Simulation summary

Within PBEsol (partly with r2SCAN force constants) + T-matrix and Boltzmann transport, a W-on-Si substitution (W<sub>Si</sub>) in 4H-silicon carbide (4H structure, k site of the Si sublattice, charge state 0, 2S = 2, n<sub>def</sub> = 1e20 cm⁻³) (remark: the same calculation in r2SCAN missed its lab check; leaves out scattering by the defect's spin or reorientation; from a small supercell, whose images affect the defect strongly) is found to have an avg. phonon-defect scattering rate (ΔM only, f = 2 THz) of 4.2 ns⁻¹, an avg. phonon-defect scattering rate (ΔM only, f = 3 THz) of 56 ns⁻¹, an avg. phonon-defect scattering rate (ΔM only, f = 4 THz) of 710 ns⁻¹, an avg. phonon-defect scattering rate (ΔM only, f = 6 THz) of 110 ns⁻¹, an avg. phonon-defect scattering rate (ΔM only, f = 8 THz) of 59 ns⁻¹ and an avg. phonon-defect scattering rate (ΔM only, f = 12 THz) of 68 ns⁻¹.
The initial uptake of MoO2Cl2 after the inhibitor 3-hexyne (100 Pa; a layer with a one-molecule gap in each cell wherever it stays) on clean Mo(110) versus hydroxylated monoclinic ZrO<sub>2</sub>(-111) with bridging OH at 4.5 per nm² (precursor gas at 10 Pa) was studied in transition-state theory on rev-vdW-DF2//r2SCAN+rVV10 (no better than guessing on published processes) (remark: this method missed its lab check on sticking probabilities; first steps on ideal surfaces, not a film's selectivity; this approach missed its lab check on selectivity; uptake on Mo(110) may be too high; uptake on ZrO2 is rough), where its log10 of the ratio of the uptake rate on Mo(110) to that on ZrO<sub>2</sub> at 250 °C equals 0.0, its log10 of the ratio of the uptake rate on Mo(110) to that on ZrO<sub>2</sub> at 400 °C equals 0.0 and its log10 of the ratio of the uptake rate on Mo(110) to that on ZrO<sub>2</sub> at 550 °C equals 0.0.